First-principles data

[r2SCAN+rVV10] Cs2MgHf2Te6 (space group C2/m): electrons per atom (filled shells, Cs 5p) = 6.0, band centre from the valence band top (filled shells, Cs 5p) = -9.29 eV, electrons per atom (filled shells, Hf 5d) = 2.7, electrons per atom (filled shells, Te 5s) = 1.8, band centre from the valence band top (filled shells, Te 5s) = -10.81 eV, electrons per atom (filled shells, Te 5p) = 4.8
[r²SCAN] tetragonal AuTa2 (space group I4/mmm): electrons per atom (filled shells, Ta 5d) = 4.1, band centre from the Fermi level (filled shells, Ta 5d) = -2.12 eV, electrons per atom (filled shells, Au 5d) = 9.5, band centre from the Fermi level (filled shells, Au 5d) = -5.45 eV
[r²SCAN] tetragonal RhCrV (space group P4/nmm): electrons per atom (filled shells, V 3d) = 3.8, band centre from the Fermi level (filled shells, V 3d) = -2.51 eV, electrons per atom (filled shells, Cr 3d) = 5.1, band centre from the Fermi level (filled shells, Cr 3d) = -2.42 eV, electrons per atom (filled shells, Rh 4d) = 8.2, band centre from the Fermi level (filled shells, Rh 4d) = -3.21 eV
[r2SCAN+rVV10] monoclinic Th2GaTl3Te6 (space group C2/m): electrons per atom (filled shells, Tl 6s) = 1.9, band centre from the valence band top (filled shells, Tl 6s) = -5.41 eV, electrons per atom (filled shells, Tl 6p) = 1.1, electrons per atom (filled shells, Ga 4s) = 1.9, band centre from the valence band top (filled shells, Ga 4s) = -3.98 eV, electrons per atom (filled shells, Ga 4p) = 1.3
[r2SCAN+U] trigonal InNiCuF6 (space group P-31c): electrons per atom (filled shells, In 5p) = 0.5, band centre from the Fermi level (filled shells, In 5p) = -7.74 eV, electrons per atom (filled shells, F 2p) = 5.6, band centre from the Fermi level (filled shells, F 2p) = -6.78 eV
[r²SCAN] niobium indium carbide MAX phase (space group P6_3/mmc): electrons per atom (filled shells, Nb 4d) = 4.1, band centre from the Fermi level (filled shells, Nb 4d) = -3.14 eV, electrons per atom (filled shells, In 5s) = 1.1, band centre from the Fermi level (filled shells, In 5s) = -6.04 eV, electrons per atom (filled shells, In 5p) = 2.1, band centre from the Fermi level (filled shells, In 5p) = -3.31 eV
[r2SCAN+U] ZnNiO(AsO4) (space group Pnma): electrons per atom (filled shells, Zn 3d) = 9.9, band centre from the valence band top (filled shells, Zn 3d) = -4.63 eV, electrons per atom (filled shells, Ni 3d) = 8.0, band centre from the valence band top (filled shells, Ni 3d) = -3.36 eV, electrons per atom (filled shells, As 4s) = 0.5, band centre from the valence band top (filled shells, As 4s) = -9.42 eV
[r²SCAN] orthorhombic Al8Rh2Mo (space group Immm): electrons per atom (filled shells, Mo 4d) = 5.8, band centre from the Fermi level (filled shells, Mo 4d) = -2.63 eV, electrons per atom (filled shells, Rh 4d) = 8.5, band centre from the Fermi level (filled shells, Rh 4d) = -3.62 eV, electrons per atom (filled shells, Al 3p) = 2.1, band centre from the Fermi level (filled shells, Al 3p) = -4.40 eV
[r²SCAN] monoclinic SnAu2Ag8 (space group C2/m): electrons per atom (filled shells, Sn 5p) = 3.2, band centre from the Fermi level (filled shells, Sn 5p) = -3.44 eV
[r²SCAN] orthorhombic AlGaZnO4 (space group Imma): electrons per atom (filled shells, Al 3p) = 0.6, band centre from the valence band top (filled shells, Al 3p) = -3.50 eV, electrons per atom (filled shells, O 2p) = 5.1, band centre from the valence band top (filled shells, O 2p) = -2.56 eV
[r2SCAN+rVV10] C34H22N4O8 (space group P-1): electrons per atom (filled shells, C 2p) = 2.6, band centre from the valence band top (filled shells, C 2p) = -5.15 eV, electrons per atom (filled shells, H 1s) = 0.6, band centre from the valence band top (filled shells, H 1s) = -6.25 eV, electrons per atom (filled shells, O 2p) = 4.7, band centre from the valence band top (filled shells, O 2p) = -3.27 eV
[r²SCAN] orthorhombic Co2NbHf2 (space group Immm): electrons per atom (filled shells, Hf 5d) = 3.0, band centre from the Fermi level (filled shells, Hf 5d) = -2.21 eV, electrons per atom (filled shells, Nb 4d) = 4.5, band centre from the Fermi level (filled shells, Nb 4d) = -2.59 eV, electrons per atom (filled shells, Co 3d) = 7.9, band centre from the Fermi level (filled shells, Co 3d) = -2.21 eV